Computed values

Calculations on Heusler Ni2MnSn [Fm-3m] (+1.6% biaxial strain in the (111) plane) with BLYP yield an average DOS within approximately ±0.2 eV of the Fermi level of 0.651 states/eV per atom, a Fermi-surface average of vF of 4.405 10⁵ m/s, a spin polarization near the Fermi level of -28.83 % and a maximum atom-resolved spin moment of 3.600 μ_B.
With PBE, we obtain for PbSi2Ge3 [P3m1] (+2.25% biaxial strain in the (0001) plane) an average DOS within approximately ±0.2 eV of the Fermi level of 0.129 states/eV per atom, a strain-induced change in total energy of 8.751 meV atom⁻¹ and a half-trace of the in-plane stress tensor (compression negative) of 2.390 GPa.
With optB88-vdW, we obtain for IrAgGa6 [P-6m2] (at 4 GPa) an average DOS within approximately ±0.2 eV of the Fermi level of 0.389 states/eV per atom.
With PBE, we obtain for orthorhombic Sn2GePb5 [Pmm2] (+2% biaxial strain in the (001) plane) an average DOS within approximately ±0.2 eV of the Fermi level of 0.235 states/eV per atom, a strain-induced change in total energy of 3.467 meV atom⁻¹ and a half-trace of the in-plane stress tensor (compression negative) of 0.672 GPa.